Calculated properties

* Al4GaInAs6 (P3m1, #156), selenium incorporated on the arsenic sublattice (Se_As) (site 1 of 6), site fraction 1/24: GGA-PBEsol calculated widest DOS gap near the Fermi level E$_{F}$ 0.336 eV, calculated occupied-unoccupied gap 0.000 eV